Calculated properties

Task: estimate the r2SCAN+U result for CoLi<sub>3</sub>Mn<sub>2</sub>O<sub>6</sub> (C2).
Answer: electron effective mass m<sub>n</sub>* (density of states) 8.8 m0, effective density of states for electrons at room temperature 6.6e+20 per cm³, spacing of the two lowest conduction bands in the spin channel of the CBM 0.20 eV, effective hole mass 7.3 m0, hole DOS mass m<sub>dh</sub> 14 m0 and effective density of states at the valence band edge at room temperature 1.3e+21 per cm³

Task: estimate the GW (G0W0 from r2SCAN) result for AgGaMgSe<sub>3</sub> (Cm).
Answer: calculated direct band gap 1.65 eV, quasiparticle residue at the top of the valence band 0.76, renormalisation factor Z at the conduction-band minimum 0.80, bandgap calculated with spin–orbit coupling (SOC) 1.59 eV and calculated SOC-corrected minimum direct gap 1.63 eV

Task: estimate the r2SCAN+U result for CuMg<sub>2</sub>O<sub>8</sub>Ta<sub>2</sub> (C2/c).
Answer: shortest Ta–O bond length 1.84 angstrom, shortest Cu–O bond length 1.92 angstrom and shortest Mg–O bond length 1.98 angstrom

Task: estimate the DFT-r2SCAN result for AgGa8Al5 (I-4).
Answer: calculated energy band gap 0.00 eV

Q: What does r2SCAN+rVV10 give for Al<sub>2</sub>MgS<sub>4</sub> (R-3m)?
A: The bulk modulus is 43 GPa.

Task: estimate the DFT-r2SCAN result for Y2NiGe2 (C2/m).
Answer: average atomic basin volume of yttrium from Bader analysis 16.3 Å^3, average atomic basin volume of nickel from Bader analysis 16.9 Å^3 and average atomic basin volume of germanium from Bader analysis 24.6 Å^3

Q: What does DFT-r2SCAN give for B<sub>2</sub>Co<sub>2</sub>Ta (Cmc2<sub>1</sub>)?
A: The n(Ta 5d) per atom summed over filled states is 3.9, the Ta 5d-band center vs. E<sub>F</sub> (occupied states) is -3.50 eV, the n(Co 3d) per atom summed over filled states is 7.8, the Co 3d-band center vs. E<sub>F</sub> (occupied states) is -2.42 eV, the n(B 2p) per atom summed over filled states is 2.7 and the B 2p-band center vs. E<sub>F</sub> (occupied states) is -4.67 eV.

Q: What does DFT-r2SCAN give for As<sub>2</sub>CsNpO<sub>8</sub> (P-3)?
A: The net magnetization is 0.10 T.

Q: What does DFT-r2SCAN give for AlBaSi<sub>2</sub>Zn (I-4m2)?
A: The imaginary part of the dielectric constant due to interband transitions at 3 eV is 20 and the imaginary part of the dielectric constant due to interband transitions at 5 eV is 7.5.

Q: What does DFT-r2SCAN give for Ti₂Pd₂GaAl (P-6m2)?
A: The g(E<sub>F</sub>) is 0.51 per eV per atom.

Q: What does r2SCAN+rVV10 give for C<sub>20</sub>H<sub>24</sub>N<sub>2</sub>O<sub>6</sub> (P-1)?
A: The splitting of the top two valence bands is 0.34 eV.

Task: estimate the DFT-r2SCAN result for CoCuGe<sub>2</sub>Ni (Pmma).
Answer: Co 3d partial density of states at the Fermi level per eV per Co atom 0.69, Ni 3d partial density of states at the Fermi level per eV per Ni atom 0.50, Cu 3d partial density of states at the Fermi level per eV per Cu atom 0.11, Ge 4s partial density of states at the Fermi level per eV per Ge atom 0.033 and Ge 4p partial density of states at the Fermi level per eV per Ge atom 0.28

Q: What does r2SCAN+rVV10 give for C<sub>6</sub>H<sub>9</sub>Cl<sub>3</sub>N<sub>2</sub>O<sub>5</sub>Sn (P-1)?
A: The shortest Sn–Cl bond length is 2.37 angstrom.

Task: estimate the DFT-r2SCAN result for Cd<sub>2</sub>O<sub>6</sub>Rb<sub>2</sub>Te (C2/m).
Answer: calculated energy band gap 2.29 eV

Task: estimate the DFT-r2SCAN result for Ru<sub>5</sub>SnZr<sub>4</sub> (P4/mmm).
Answer: formation energy from the elements -0.62 eV/atom

Task: estimate the DFT-r2SCAN result for B<sub>5</sub>Ir<sub>2</sub>PtW<sub>2</sub> (Imm2).
Answer: wavelength of the reflectance dip 530 nm and dip reflectivity R<sub>dip</sub> 46 %